{"compound": "amorphous In-Ga-Zn oxide (In:Ga:Zn = 1:1:2)", "system": "O atom (bonded to 1 In, 1 Ga and 1 Zn; 3.84 Å from the defect) at an O vacancy holding one H (charge -1; as H on metal; the missing O was bonded to 1 In, 1 Ga and 2 Zn; nearest metals In at 1.6 Å, Ga at 1.6 Å, Zn at 2.5 Å, Ga at 2.9 Å and Zn at 2.9 Å)", "method": "LAK on r2SCAN geometries", "remark": "such values missed their lab check; a learned potential made the glass; metals trap two of the electrons, and in HSE06 such forms are almost never as stable as charge +1", "electric quadrupole coupling constant C_Q of the O-17 nucleus [MHz]": 4.44}
{"compound": "β-Ga2O3 (010), clean surface", "system": "ligand transfer O* + Hacac → O-H* + acac*, which hands acac to a top Ga atom (originally bonded to 3 O), 1.37 nm² cell", "method": "rev-vdW-DF2//r2SCAN+rVV10", "remark": "not checked against measurements; the surface is metastable, as it has a lower form", "ΔE_rxn (reactants at infinite separation → product, lowest-energy surface found) [eV]": -3.28}
{"compound": "a-Ga-Zn-O (cation ratio Ga:Zn = 1:2)", "system": "Zn atom (bonded to 4 O; 2.60 Å from the defect) at interstitial H (charge -1; as a hydroxyl; nearest metals Zn at 2.4 Å, Zn at 2.5 Å, Zn at 2.6 Å, Zn at 2.6 Å and Ga at 3.2 Å)", "method": "r²SCAN", "remark": "such values missed their lab check; a learned potential made the glass; metals trap two of the electrons, and in HSE06 such forms are almost never as stable as charge +1; includes a lasting rearrangement of the glass", "C_Q(⁶⁷Zn) [MHz]": 38.8, "electric field gradient asymmetry parameter": 0.21}
{"compound": "Ni(iPr-amd)2(ads) → Ni(CH3CH(CH2)NC(CH3)NCH(CH3)CH3)(iPr-amd)(ads) + H(ads) on CH3CH(CH2)CH3-precovered (1.8 per nm²) Al/Ni-terminated NiAl(110)", "system": "1.64 nm² cell, iPr-amd: N,N'-diisopropylacetamidinate", "method": "optB88-vdW//rev-vdW-DF2", "remark": "the same calculation in rev-vdW-DF2 missed its lab check on clean surfaces' barriers", "activation barrier relative to the adsorbed reactant [eV]": 1.15}